* clean α-Al2O3(0001) slab, F atom (bonded to C; one of 2 alike) of intact adsorbed CF3COOH, areal coverage of 0.73 per square nanometer: r2SCAN on r2SCAN+rVV10 geometries (remark: at best metastable, as a reacted form is lower; a bond of the surface opens) Q_Bader of F (ground state) -0.64 e, final-state Bader charge of F, including the core-hole charge 0.09 e, extra electrons in the adsorbate's Bader volumes with the core hole relative to the ground state (overestimate of charge transfer) 0.18, initial-state F 1s CLS range over like atoms (max − min) 0.18 eV
* hydroxylated α-cristobalite SiO2(101) (single silanols, 4.9 OH/nm²), F atom (bonded to B; F-B 1.34 Å) of intact adsorbed BF3, areal coverage of 0.61 per square nanometer: r2SCAN on r2SCAN+rVV10 geometries Q_Bader of F (ground state) -0.83 e, final-state Bader charge of F, including the core-hole charge 0.01 e, extra electrons in the adsorbate's Bader volumes with the core hole relative to the ground state (overestimate of charge transfer) 0.09